When Mg5S3SeTe (space group Imm2) is calculated with r2SCAN (remark: doubtful), the directional harmonic mean hole mass ⟨1/mh*⟩⁻¹ is 0.655 m0.